When Au₄Li₃ [Immm] is calculated with optB88-vdW, the calculated band gap is 0.0 eV.